Computed values

Within DFT-HSE06, Co substituting for Te (site 3 of 3) in alpha-As2Te3 (C2/m) (1 in 18) (remark: doubtful: it includes the strain energy of another functional's geometry) is found to have a substitutional energy of 2.49 eV.